Calculated properties

compound  space group  method  average distance from the Ag site to the atoms in its nearest-neighbour shell [Å]
Ag6BiSbO8  P2  PBEsol  2.542